Compound	Case	Functional	Remark	Result
a-HfO2 (6.7 OH/nm²)	reaction [C6H6N]* + InMe3 → Me* + [C6H6N]InMe2 (InMe3 = trimethylindium) at a full inhibitor layer of aniline (bound by aniline + OH* → C6H6N* + H2O; 4.2 per nm²), less one molecule per cell,, 1.19 nm² cell	HSE06-D3(BJ)//r2SCAN+rVV10	not checked against measurements; from a constrained structure, not a true saddle; one patch of a glass that a learned potential made; the products lie above the transition state	transition-state energy referenced to the reactants at infinite separation 0.32 eV
bare W(110) surface	reaction HfCl4 → HfCl3* + Cl* at a full inhibitor layer of (dimethylamino)dimethyl(3,3,3-trifluoropropyl)silane (bound by SiMe2(C2H4CF3)(NMe2) → SiC6H13NF3* + CH3*; 1.3 per nm²), less one molecule per cell,, 1.48 nm² cell	r2SCAN+rVV10	not checked against measurements	transition-state energy referenced to the reactants at infinite separation -2.75 eV; reaction barrier from the adsorbed state 0.22 eV; change in transition-state energy due to the inhibitor (inhibited − uninhibited, most favorable site on each) 0.27 eV; final-state energy with products adsorbed, relative to reactants at infinite separation -3.13 eV